Calculations on tetragonal CoCu2Al2 (I4mm) with r²SCAN yield a computed band gap of 0.00 eV. With r²SCAN, we obtain for a (110) film of NbRhAl2 (about 8 Å thick (on the ordered crystal's own axes)) a computed band gap of 0.00 eV. With LDA, we obtain for tetragonal Ti4PtZn (P4/mmm) a near-Fermi-level density of states (DOS, window half-width ≈ 0.2 eV) of 0.755 states/eV per atom. Calculations on substitutional Ga on the Al site (Ga_{Al}) (site 2 of 2) in tetragonal MnFeAl2 (I-4m2) (1-in-18 replacement) with GGA-PBEsol yield a near-Fermi-level density of states (DOS, window half-width ≈ 0.4 eV) of 0.752 states/eV per atom, a DOS spin polarization near EF of -35.08 %, a net spin magnetisation per cell of 40.81 Bohr magnetons and a largest local spin magnetic moment μ_spin of 2.515 Bohr magnetons. Calculations on a 2D sheet of CuF3 with rMS-RPBEl yield a computed maximum bandgap in the neighbourhood of the Fermi energy of 1.423 eV and a computed E_LUMO − E_HOMO of 1.423 eV. With PBEsol+DMFT, we obtain for a neutral Ga vacancy in Fe4NiGa2 (R-3m) (28-atom cell) a maximum dynamically screened moment of a d shell in the paramagnetic state of 2.175 Bohr magnetons and a max. d-shell μ_inst of 2.570 Bohr magnetons. Calculations on triclinic InAg8Te6 (P1) (long dopant–dopant distance) with GGA-PBEsol yield a d_min(In–In) of 4.696 Å. With r²SCAN, we obtain for Si substituting for Ge in PdNiGe (P4/nmm) (1 in 8) a substitutional energy of -0.63 eV. With r²SCAN, we obtain for monoclinic InGa2AlN2P2 (Pm) a ΔHf of -0.41 eV per atom. Calculations on monoclinic Al5Ga3P2Sb6 (Pm) with GGA-PBEsol yield a computed band gap of 0.00 eV. Calculations on the (110) cubic Sr2Ir surface (Fm-3m) (10.1 Å thick film) with GGA-PBEsol yield a near-Fermi-level density of states (DOS, window half-width ≈ 0.2 eV) of 0.980 states/eV per atom. Calculations on substitutional Bi on the Sb site (Bi_{Sb}) in tetragonal Sc4CSb2 (I4/mmm) (1-in-10 replacement) with HSE yield a substitutional energy of 0.57 eV.